Calculated properties

## Mo (110), bare, reaction [C5H7O2]* + Ru(tmm)(CO)3 → [C5H7O2]Ru(tmm)(CO)2* + CO (Ru(tmm)(CO)3 = tricarbonyl(trimethylenemethane)ruthenium) at a full inhibitor layer of acetylacetone (enol) (bound by Hacac → C5H7O2* + ½ H2; 3.3 per nm²), less one molecule per cell,, supercell area 1.54 nm², p_gas = 10 Pa
transition-state theory on optB88-vdW//r²SCAN+rVV10 results
remark: not checked against measurements; from a constrained structure, not a true saddle; the constraint may raise the top; with estimated vibrations
log10 of the rate constant of the reaction from the adsorbed state in s⁻¹ (250 °C): -1.2

## single He atom on freestanding graphene with a pore formed by removing one C₆ ring and replacing the 6 edge atoms with O
transition-state theory on rev-vdW-DF2 on r²SCAN+rVV10 geometries results
remark: not checked against measurements; rough, by a factor of ten or more; no tunnelling
log10 of the rate of crossing the barrier through the sheet in s⁻¹ (per opening, from the gas at 1 bar, 25 °C): 7.5
log10 of the rate of crossing the barrier through the sheet in s⁻¹ (per opening, from the gas at 1 bar, 400 °C): 7.8

## SiCl2 adsorbed on Ti5Si3(0001) exposing both Si and Ti atoms
optB88-vdW//rev-vdW-DF2 results
remark: the same calculation in rev-vdW-DF2 missed its lab check on binding energies; the program warned about an electronic state; some starts fell apart, so it may be short-lived
harmonic free energy of adsorption at 10 Pa (200 °C): -2.16 eV
harmonic free energy of adsorption at 10 Pa (300 °C): -1.89 eV
harmonic free energy of adsorption at 10 Pa (400 °C): -1.63 eV

## [Ba(H2O)9]²⁺ complex in water, capped square antiprismatic, singlet
ωB97M-V/SMD//B3LYP-D4 with 12 explicit outer waters results
mean total intrinsic atomic orbital charge on the outer waters: 0.43 e

## gas-phase dissociation SnH(vinyl) → SnH + C2H3
PBE0-D3(BJ)//ωB97X-D3(BJ) results
remark: not checked against measurements
bond dissociation energy at 0 K: 2.66 eV

## (2×1)-reconstructed silicon (100) surface with one bromine atom bonded to each dimer atom, one impact of a neutral 25 eV Ar atom, incident along the normal, on a line that passes 0.93 Å from Br 2.1 Å above the top and 0.70 Å from Si at the top, slab at 0 K, depths below the host's highest atom, negative above it
r²SCAN molecular dynamics results
remark: one trajectory, not a mean
kinetic energy of the projectile (at 38.5 fs): 10.83 eV
kinetic energy of the projectile (at 47.4 fs): 10.97 eV
kinetic energy of the projectile (at 69.7 fs): 2.28 eV
kinetic energy of the projectile (at 97.2 fs): 1.90 eV
kinetic energy of the projectile (at 117.9 fs): 2.00 eV
kinetic energy of the projectile (at 159.9 fs): 2.03 eV

## Σ3 (112)[1-10] symmetric tilt grain boundary in CsCl-type IrAl with interstitial F, one segregated atom for every 0.88 nm² of boundary
RPBE results
remark: not checked against measurements
segregation energy from an interstitial site in bulk IrAl (negative if bound) (most stable site): -2.15 eV

## amorphous phase of In-Ga-Zn-O with 2:1:1 cation stoichiometry, Zn atom (bonded to 5 O; 3.45 Å from the defect) at interstitial H (charge -1; as H on metal; nearest metals Zn at 1.6 Å, Ga at 1.8 Å, In at 3.0 Å, In at 3.2 Å and Zn at 3.3 Å)
HSE06 on r²SCAN geometries results
remark: such values missed their lab check; a learned potential made the glass; usually not the lowest form at this charge
quadrupole coupling C_Q of ⁶⁷Zn: -24.5 MHz

## gaseous CClBrI, name: bromochloroiodomethyl radical
ωB97M-V//ωB97X-D3(BJ) results
change in the cation's energy on relaxing from the neutral's geometry: -0.28 eV
change in the anion's energy on relaxing from the neutral's geometry: -1.11 eV

## gas-phase dissociation BMe2(NEt2) → BMe(NEt2) + CH3
ωB97M-V//ωB97X-D3(BJ) results
remark: not checked against measurements
bond dissociation energy at 0 K: 4.46 eV

## amorphous SiO2 with 4.1 OH per nm², band of the antisymmetric C-H stretch of CH2 bonded to C and Si (mixed with the antisymmetric C-H stretch of CH2 bonded to two C; one mode per cell) at the reacting site after the step O-H* + Si(nPr)(OMe)3 → O-Si(nPr)(OMe)2* + MeOH, 1.5 nm² cell
rev-vdW-DF2 results
remark: such values missed their lab check in r2SCAN+rVV10; one small patch, and a learned potential made the glass; the product may have lower forms
harmonic wavenumber: 2947 cm-1

## zinc-blende gallium phosphide (No. 216), molybdenum substitutional on gallium, defect charge of -1
HSE06 results
remark: from a small supercell, whose images affect the defect strongly
on-site force constant of Mo (in any direction): 19.6 eV/Å²

## SiH4 adsorbed on H-terminated 4H-SiC(0001), with one H on each top Si atom, coverage 1.02 × 10¹⁴ cm⁻², molecular state
ωB97M-V//r²SCAN+rVV10 results
remark: not checked against measurements
adsorption energy (negative if bound): -0.17 eV

## reaction Ti(CH3CH(CH3)O)3(CH3C(CH3)O)* → Ti(CH3CH(CH3)O)3* + CH3C(CH3)O* on Si-terminated C54-TiSi2(111)
rev-vdW-DF2 results
Ti-O distance in the transition state (breaking bond): 2.81 Å
magnitude of the transition state's imaginary frequency (rigid slab): 47 cm-1
net Bader charge on the adsorbate in the transition state: -1.03 e
zero-point correction to the forward barrier: -0.02 eV

## germanium–hydrogen bond cleavage in GeH3-H by HF under aqueous conditions, 3 more waters included explicitly, 1 mol dm⁻³ etchant, proceeds directly with no adduct
r²SCAN-D4/SMD//B3LYP-D4 results
remark: this method missed its lab check; the change with temperature is unreliable; ωB97M-V's barriers for Ge and SiGe are far above those from measured etch rates
log10 of the Eyring rate per bond in s⁻¹ (80 °C, 1 mol/L of etchant): -6.8

## CN_ad → C_ad + N_ad on the (111) surface of Cu
harmonic transition-state theory on RPBE//rev-vdW-DF2 results
remark: the surface itself rearranges; a lower minimum than the products' lies just after the saddle
log10 of the backward rate constant in s⁻¹ (300 °C, per site at unit coverages): 7.3

## Hacac adsorbed on Al-terminated RuAl(100), Hacac: acetylacetone (enol)
optB88-vdW//rev-vdW-DF2 results
remark: the same calculation in rev-vdW-DF2 missed its lab check on binding energies; some starts fell apart, so it may be short-lived
harmonic free energy of adsorption at 10 Pa (200 °C): -1.26 eV
harmonic free energy of adsorption at 10 Pa (300 °C): -0.94 eV
harmonic free energy of adsorption at 10 Pa (400 °C): -0.63 eV

## gaseous SeH(SMe)⁻, doublet, anion of: hydrido(methanethiolato)selenium
ωB97X-D3(BJ) results
Hirshfeld charge on the Se atom: -0.47 e
Hirshfeld charge on the lone H on the central Se: -0.02 e
Hirshfeld charge on the methanethiolato ligand: -0.51 e
Hirshfeld spin population on the Se atom: 0.47
Hirshfeld spin population on the lone H on the central Se: 0.01
Hirshfeld spin population on the methanethiolato ligand: 0.52

## underdense amorphous InGaZnO4 of density 5.24 g/cm³, Zn atom (neighbours O at 1.88, 1.89, 2.03 and 2.04 Å; nearest metal In at 2.79 Å; 4.38 Å from the defect) at an O vacancy (charge +1; the missing O was bonded to 1 In, 2 Ga and 1 Zn; nearest metals Ga at 1.8 Å, Ga at 1.9 Å, In at 2.7 Å, Zn at 2.9 Å and Zn at 3.7 Å)
r2SCAN results
remark: not checked against measurements; a learned potential made the glass; the isotropic part lacks core polarization; this form is never the stable one in HSE06
isotropic ⁶⁷Zn hyperfine coupling: 11.1 MHz
principal ⁶⁷Zn hyperfine value (smallest in size): 10.5 MHz
principal ⁶⁷Zn hyperfine value (middle in size): 10.7 MHz
principal ⁶⁷Zn hyperfine value (largest in size): 12.1 MHz

## removal of NH2 from gaseous Si(NH2)4 to leave Si(NH2)3
r²SCAN-D4//ωB97X-D3(BJ) results
remark: not checked against measurements
bond dissociation energy at 0 K: 4.53 eV

## rutile TiO2 with 2 Al_Ti and 1 V_O per 8-f.u. cell, +2% biaxially strained (101) film, most stable arrangement identified, space group P1, axes as in ideal rutile, single-domain state at constant strain and 0 K
PBEsol results
remark: the same calculation in r2SCAN+rVV10 missed its lab check; the cell is polar, so this may be a frozen ferroelectric's response; undoped rutile TiO2 comes out much too soft
lowest principal static permittivity: 23.2
middle principal static permittivity: 32.9
highest principal static permittivity: 94.9

## SiO2 on the polar faces of 4H-SiC (model 3), C dangling bond (backed by three Si) with added F (charge -2; 0.1 Å into the 4H-SiC from the interface at the C face (000-1) of 4H-SiC; nearest its centre are C at 0.7 Å, F at 0.7 Å and Si at 2.2 Å) in a stack
PBEsol on HSE06 geometries results
remark: atoms' shifts narrowly missed their lab check; one small model of the interface
initial-state O 1s binding-energy shift caused by the defect (one atom 3.1 Å from the defect's centre): -1.06 eV
initial-state O 1s binding-energy shift caused by the defect (one atom 3.2 Å from the defect's centre): -0.97 eV
initial-state C 1s binding-energy shift caused by the defect (mean over 2 atoms 3.2 Å from the defect's centre, the lower in value of 2 sorts there): -0.87 eV
initial-state C 1s binding-energy shift caused by the defect (mean over 2 atoms 3.2 Å from the defect's centre, the higher in value of 2 sorts there): -0.72 eV
initial-state Si 2p binding-energy shift caused by the defect (one atom 3.2 Å from the defect's centre): -0.86 eV
initial-state Si 2p binding-energy shift caused by the defect (one atom 3.3 Å from the defect's centre): -1.26 eV

## the reaction CH3C(CH2)O* → CH2C(CH2)O* + H* on Ru(10-15)
optB88-vdW//rev-vdW-DF2 results
remark: the same calculation in rev-vdW-DF2 missed its lab check
activation barrier from the adsorbed reactant: 0.54 eV

## gaseous AgCp
ωB97M-V//PBE0-D3(BJ) results
ground-state spin multiplicity: 1